| Formula | Symmetry | Case | Method | Calculated band-gap energy [eV] |
|---|---|---|---|---|
| ZnTixGe1−xO3 (x = 0.75) | R-3 | random alloy | HSE06 hybrid DFT | 4.77 |
| MgxCr1−xS (x = 0.938) | Fm-3m | random alloy | HSE06 hybrid DFT | 2.29 |